Computed values

hafnium zirconium oxide HfZrO4 in Pc, #7, (Sc_Hf–Vac_O) defect complex, an ordered alloy, in its lowest form at each charge by DD-r2SCAN (remark: the supercell may bias an open shell's anisotropy; not checked against measurements) → slope of the formation energy with tensile biaxial strain in the (001) plane (charge 0) 38 meV/%, slope of the formation energy with tensile strain under uniaxial stress along [100] (charge 0) 23 meV/%